DFT results

NbAl₃ (space group I4/mmm), substitutional Cu impurity at the Nb site; RPBE on r²SCAN geometries (remark: not checked against measurements); dissolution energy of Cu with elemental bulk Cu and Nb as reference states 2.15 eV
ZrN (space group Fm-3m), Ir interstitial; RPBE on r²SCAN geometries (remark: not checked against measurements; it pushes an atom of N off its site); dissolution energy of Ir, referenced to bulk Ir 8.17 eV
TiSi (space group Pnma), substitutional Re impurity at the Si site, chemical-potential range limited by precipitation of the pure elements or by vacancies forming spontaneously, without other compounds as competing phases; DFT (r2SCAN) (remark: not checked against measurements); Re impurity formation energy in the Ti-rich limit, referenced to bulk Re 0.80 eV; Re impurity formation energy in the Si-rich limit, referenced to bulk Re 2.41 eV
Ta₄N₅ (space group I4/m), O trapped at a vacancy of Ta, V_Ta-trapped O, 3 Ta/1 N coordination, host N relaxed away from lattice sites, V_Ta formation counted, referenced to O₂(g) and pure Ta; r²SCAN+rVV10 on rescaled r²SCAN geometries (remark: not checked against measurements); solution energy without ZPE correction 1.96 eV; solution energy with zero-point vibrational energy (ZPVE) evaluated at the r2SCAN level 1.99 eV
an extra Ti atom in hydrogenated amorphous silicon carbonitride (SiCN:H) with 21% H, charge +4, Fermi level at mid-gap, mean over cells' lowest sites; DFT (r2SCAN) (remark: not checked against measurements; the glass is a bond-switching model; the guest binds to a flaw of the glass in some cells; the glass settled further in some cells); E_sol (ref. bulk Ti) 3.52 eV; solution energy relative to a free Ti atom -1.12 eV
TiAlN2 (space group I41/amd), interstitial B, most stable site, B next to 3 N and 1 Al, B taken from B2H6 with release of H2; DFT (r2SCAN) (remark: not checked against measurements); solution energy without ZPE correction 5.95 eV; E_sol (with ZPE) 5.66 eV
TaB₂ (space group P6/mmm), substitutional Nb impurity at the Ta site; PBEsol on r²SCAN geometries (remark: not checked against measurements); dissolution energy of Nb with elemental bulk Nb and Ta as reference states -0.26 eV
TiC (space group Fm-3m), N trapped at a vacancy of Ti, N next to 5 Ti, host C displaced off the lattice sites, including the vacancy's formation, N taken from NH3 with release of H2, removed Ti referred to the pure element; DFT (r2SCAN) (remark: not checked against measurements); solution energy without ZPE correction 5.20 eV; E_sol (with ZPE) 4.78 eV
RhAl (space group Pm-3m), Br trapped at a vacancy of Al, Br coordination: 8 Rh + 6 Al, vacancy E_f included, Br ref.: HBr with H₂ evolved, Al ref.: pure element; r²SCAN+rVV10 on rescaled r²SCAN geometries (remark: not checked against measurements); solution energy without ZPE correction 6.15 eV; solution energy with zero-point vibrational energy (ZPVE) evaluated at the r2SCAN level 6.15 eV
Ta₂C (space group P-3m1), substitutional In impurity at the Ta site, chemical-potential range limited by precipitation of the pure elements or by vacancies forming spontaneously, without other compounds as competing phases; DFT (r2SCAN) (remark: not checked against measurements); In impurity formation energy in the Ta-rich limit, referenced to bulk In 3.26 eV; In impurity formation energy in the C-rich limit, referenced to bulk In 2.16 eV
Zr (space group P63/mmc), Zn on Zr's site; PBEsol on r²SCAN geometries (remark: not checked against measurements); dissolution energy of Zn, referenced to bulk Zn -0.22 eV
an extra Ni atom in amorphous SiOₓ with x = 1.5, charge +2, Fermi level at mid-gap, mean over cells' lowest sites; PBEsol on r²SCAN geometries (remark: not checked against measurements; the glass is a bond-switching model; this method may prefer other sites); E_sol (ref. bulk Ni) 5.01 eV; solution energy relative to a free Ni atom -0.45 eV
single interstitial Na atom in a-Ir₄₅Ta₅₅, relaxation started from the biggest holes in the network, averaged over sites; PBEsol on r²SCAN geometries (remark: not checked against measurements; a learned potential made the glass); E_sol (ref. bulk Na) 2.60 eV; solution energy at the easiest hop's saddle against bulk Na 4.09 eV
HfN (space group Fm-3m), Os on N's site; RPBE on r²SCAN geometries (remark: not checked against measurements); E_sol(Os) vs. bulk Os and N₂ 7.47 eV
TiSi₂ (space group Cmcm), substitutional Ir impurity at the Ti site; DFT (r2SCAN) (remark: not checked against measurements); dissolution energy of Ir with elemental bulk Ir and Ti as reference states 2.45 eV
ZrB₂ (space group P6/mmm), substitutional Bi impurity at the Zr site; DFT (r2SCAN) (remark: not checked against measurements; may not be converged with the cell's size); dissolution energy of Bi with elemental bulk Bi and Zr as reference states 8.52 eV
HfB₂ (space group P6/mmm), Cl interstitial, ground-state configuration, Cl adjacent to 2 B, Cl₂ gas as the Cl reservoir; DFT (r2SCAN) (remark: not checked against measurements); solution energy without ZPE correction 12.32 eV; E_sol (with ZPE) 12.41 eV
single interstitial W atom in a-SiO₂, charge q = +3, EF − E_VBM = Eg/2, mean of the per-cell minimum-energy sites; HSE06 on r²SCAN geometries (remark: not checked against measurements; a learned potential made the glass); solution energy relative to a free W atom 0.75 eV
WN (space group Pm-3m), substitutional Pt impurity at the W site; optB86b-vdW on r²SCAN geometries (remark: not checked against measurements); dissolution energy of Pt with elemental bulk Pt and W as reference states 3.19 eV
IrAl (space group Pm-3m), Br interstitial, lowest-energy site, Br coordinated by 2 Al and 4 Ir, Br from HBr with H₂ as by-product; DFT (r2SCAN) (remark: not checked against measurements; the real crystal is probably full of vacancies, unlike this ideal one; the small cell strains the interstitial, raising its energy); solution energy without ZPE correction 11.66 eV; E_sol (with ZPE) 11.68 eV
WSi₂ (space group I4/mmm), substitutional Nb impurity at the W site, chemical-potential range limited by precipitation of the pure elements or by vacancies forming spontaneously, without other compounds as competing phases; RPBE on r²SCAN geometries (remark: not checked against measurements; may not be converged with the cell's size); Nb impurity formation energy in the W-rich limit, referenced to bulk Nb -0.53 eV; Nb impurity formation energy in the Si-rich limit, referenced to bulk Nb -1.44 eV
NiSi₂ (space group Fm-3m), Re interstitial; PBEsol on r²SCAN geometries (remark: not checked against measurements); dissolution energy of Re, referenced to bulk Re 0.80 eV
TaSi₂ (space group P6₂22), P interstitial, lowest-energy site, P coordinated by 4 Si and 4 Ta, P from PH₃ with H₂ as by-product; PBEsol on rescaled r²SCAN geometries (remark: not checked against measurements); solution energy without ZPE correction 3.89 eV; solution energy with zero-point vibrational energy (ZPVE) evaluated at the r2SCAN level 3.72 eV
Ni₂Si (space group Pnma), Rh interstitial; RPBE on r²SCAN geometries (remark: not checked against measurements; it pushes an atom of Ni off its site); dissolution energy of Rh, referenced to bulk Rh 2.29 eV